anti-Ruddlesden–Popper Ca₄Bi₂O(100) slab, 4.7 Å film by r2SCAN meta-GGA => γ_surf 0.75 J m⁻²
Mg₂AsI(11-20) slab (R3m), 4.5 Å film by DFT (PBE) => γ_surf 0.25 J m⁻²